Computed values

Within HSE06-D3(BJ)//r2SCAN+rVV10, the reaction O-Co(acac)2* + H2O → O-Co(OH)(acac)* + Hacac (co-reactant's ligand exchange; following O-H* + Co(acac)3 → O-Co(acac)2* + Hacac; the grafted Co is bonded to one O and one OH of the surface) on α-cristobalite SiO2(101) surface with a single-silanol density of 4.9 nm⁻² (1.63 nm² cell) (remark: r2SCAN+rVV10 missed its lab check on barriers; a lower path may exist; a spin crossing wasn't calculated; a structure isn't fully relaxed) is found to have an apparent barrier referenced to separated reactants of 0.19 eV and an overall barrier height, largest energy difference between any state and a later, higher one, counting desorption of 2.24 eV.

The reaction Si-CH3 + H2S → Si-SH + CH4 of one molecule with one Si-CH3 bond in hydrogenated amorphous silicon carbide (a-SiC:H, 42 at.% H, Si40C44H60 cell) (at one 1.88 Å bond picked as typical, with the attacked Si bonded to 4 C, and the leaving C to 3 H and 1 Si at angles of 106°, 108° and 120° to the bond) was studied in PBE0-D3(BJ) on r2SCAN+rVV10 geometries (remark: barely checked against measurements; the glass is a bond-switching model; probably about 0.2 eV too low, to judge by coupled cluster on molecules), where its TS energy (relative to the isolated molecule and bare glass) equals 2.03 eV and its ETS − E(lowest state of the molecule beside the bond) equals 1.75 eV.